When a Mn-for-Bi substitution (Mn_Bi) in BiTeI [P2_1/m] (in equilibrium with the phases into which the crystal would decompose) is calculated with r²SCAN+rVV10 with HSE06 band edges, the formation energy with Fermi level in mid gap is 0.68 eV. We ran r²SCAN with HSE06 band edges on Li on Cd's site in Na14Cd2O9 [P-3] (in the growth that favours it most) (remark: further charges may be stable) and found that its formation energy with Fermi level in mid gap is 0.72 eV. We ran r²SCAN+rVV10 with HSE06 band edges on a Mg-for-Sc substitution (Mg_Sc) in ScOCl [Pmmn] (in the growth that favours it most) (remark: further charges may be stable) and found that its formation energy with Fermi level in mid gap is 0.33 eV. When Nb on Mo's site in Al2MoO6 [P42/mnm] (in the growth that favours it most) is calculated with r²SCAN with HSE06 band edges, the formation energy with Fermi level in mid gap is 0.82 eV. We ran r²SCAN with HSE06 band edges on an Al-for-Zn substitution (Al_Zn) in Zn3BeO4 [Pmn2_1] (site 4b at 0.25 0.33 0.5, in the growth that favours it most) (remark: further charges may be stable) and found that its formation energy with Fermi level in mid gap is -0.67 eV. When a Mn-for-Mg substitution (Mn_Mg) in La2MgZnTe5 [Cmc2_1] (in the growth that favours it most) is calculated with r²SCAN+rVV10 with HSE06 band edges, the formation energy with Fermi level in mid gap is 0.06 eV. We ran r²SCAN with HSE06 band edges on a vanadium-for-Ti substitution in monoclinic Bi4Ti3O12 (site 2a at 0.58 0.25 0.36, in the growth that favours it most) and found that its formation energy with Fermi level in mid gap is -0.05 eV. We ran r²SCAN with HSE06 band edges on Mg on Sc's site in BaPr2Sc2O7 [P42/mnm] (in the growth that favours it most) and found that its formation energy with Fermi level in mid gap is -0.50 eV. We ran r²SCAN with HSE06 band edges on a Tb-for-Nb substitution (Tb_Nb) in monoclinic AlNbO4 (in the growth that favours it most) (remark: further charges may be stable) and found that its formation energy with Fermi level in mid gap is 4.38 eV. We ran r²SCAN with HSE06 band edges on a Ru-for-Ti substitution (Ru_Ti) in rhombohedral BaTiO3 (in the growth that favours it most) (remark: further charges may be stable) and found that its formation energy with Fermi level in mid gap is -0.05 eV. When a Nb-for-vanadium substitution (Nb_V) in alpha-V2O5 [Pmmn] (in the growth that favours it most) is calculated with r²SCAN+rVV10 with HSE06 band edges, the formation energy with Fermi level in mid gap is 0.72 eV. When an Al-for-Hf substitution (Al_Hf) in HfTi3O8 [P-1] (in the growth that favours it most) is calculated with r²SCAN with HSE06 band edges, the formation energy with Fermi level in mid gap is 0.89 eV. When a H interstitial (H_i) in BaAg2PdF6 [C2/m] (in the growth that favours it most) is calculated with r²SCAN with HSE06 band edges, the formation energy with Fermi level in mid gap is 0.97 eV. When a vanadium-for-Zn substitution in wurtzite ZnO [P6_3mc] (in the growth that favours it most) is calculated with r²SCAN with HSE06 band edges (remark: further charges may be stable), the formation energy with Fermi level in mid gap is -1.01 eV. We ran r²SCAN with HSE06 band edges on a vanadium-for-Ga substitution in Sr2LaGaO5 [Fmmm] (in the growth that favours it most) and found that its formation energy with Fermi level in mid gap is 0.47 eV. We ran r²SCAN with HSE06 band edges on a Nb-for-W substitution (Nb_W) in Ca3WO6 [R-3] (site 3b at 0 0 0.5, in the growth that favours it most) and found that its formation energy with Fermi level in mid gap is 0.12 eV.